* In₂BP₃ (I4̄m2, tetragonal), under uniaxial strain of +1.5% in the [001] direction: r2SCAN average transverse strain -0.503 %
* Sn3PtS6Se2 (P3m1), -2.4% uniaxial strain along [11-20]: r2SCAN+D3(BJ) average transverse strain 0.694 %
* Al₄AsS₃ (I4/mmm, tetragonal), under uniaxial strain of +2.4% in the [001] direction: r2SCAN average transverse strain -0.598 %
* MgSO4 (I-4), -1% uniaxial strain along [001]: HSE06 average transverse strain 0.385 %
* tetragonal YNbO4 (I41/a), -0.75% uniaxial strain along [001]: r2SCAN average transverse strain 0.137 %
* RbNaS (P4/nmm, tetragonal), under uniaxial strain of +0.5% in the [001] direction: PBEsol average transverse strain -0.173 %
* LiNbO3-type ZnTiO₃ (R3c, rhombohedral), under uniaxial strain of -3% in the [0001] direction: r2SCAN average transverse strain 0.743 %
* InGaTe (P3m1, trigonal), under uniaxial strain of -2% in the [0001] direction: r2SCAN average transverse strain 1.081 %
* ordered Mg₀.₇₅Cd₀.₂₅Te₀.₂₅S₀.₇₅ (R3m, rhombohedral), under uniaxial strain of -1% in the [112̄0] direction: r2SCAN average transverse strain 0.339 %
* Ta₄N₃ (I4/mmm, tetragonal), under uniaxial strain of +1.6% in the [001] direction: r2SCAN average transverse strain -0.325 %
* chalcopyrite CuAlS2 (I-42d), +1% uniaxial strain along [001]: r2SCAN average transverse strain -0.386 %
* ZrMoN (P4/nmm), +1% uniaxial strain along [110]: r2SCAN average transverse strain -0.227 %
* ordered AlSb₀.₅As₀.₅ (P4/mmm, tetragonal), under uniaxial strain of +2.4% in the [110] direction: r2SCAN average transverse strain -0.523 %
* InGaZnO₄ (R3m, rhombohedral), under uniaxial strain of -0.75% in the [11̄00] direction: r2SCAN average transverse strain 0.264 %
* Li₂PbGeS₄ (I4̄2m, tetragonal), under uniaxial strain of -2.4% in the [001] direction: r2SCAN average transverse strain 0.729 %
* C40 WSi₂, under uniaxial strain of +1% in the [11̄00] direction: r2SCAN average transverse strain -0.193 %